Simulation summary

## orthorhombic Ta3P5 (space group Cmcm), (010) biaxial strain, ε = +3%
HISS+SOC results
computed band gap: 0.0 eV

## InSnCrF6 (space group P3)
DD-r2SCANH results
computed band gap: 4.4 eV

## rhombohedral MoAu4 (space group R-3m)
r2SCAN meta-GGA results
density: 17.20 g/cm³
mean distance to the nearest neighbour: 2.847 Å
lattice constant a: 2.865 Å
lattice constant c: 36.01 Å
mean distance from the Au site to its 12 nearest neighbours: 2.901 Å

## cubic K2NaIrH6 (space group Fm-3m), (110) biaxial strain, ε = -1.6%
r2SCAN meta-GGA results
remark: without LO-TO splitting
highest zone-center phonon frequency: 2062 cm-1

## orthorhombic BeMg4Se3Te2 (space group Imm2)
r2SCAN meta-GGA results
volume: 27 Å³/atom

## monoclinic Au2Ag2In (space group C2/m)
DFT (PBEsol) results
bulk modulus: 126 GPa

## tetragonal LaTi2Zn4 (space group I4/mmm)
r2SCAN meta-GGA results
formation energy: -0.3 eV/atom

## CdAc2O4 (space group I4/mmm)
DFT-LDA results
volume: 16 Å³/atom

## rhombohedral InGa4PAs4 (space group R3m), (0001) biaxial strain, ε = +0.75%
r2SCAN meta-GGA results
energy relative to the unstrained cell: 1.283 meV/atom
mean in-plane stress, positive in tension: 1.159 GPa

## stannite-type Cu2HgSnSe4
DFT-LDA results
remark: without LO-TO splitting
highest zone-center phonon frequency: 228 cm-1

## tetragonal TiSi4C5 (space group I-4)
r2SCANh results
computed band gap: 2.7 eV

## orthorhombic Cd2InPN4 (space group Pmn2_1)
DFT (PBEsol) results
formation energy: -0.1 eV/atom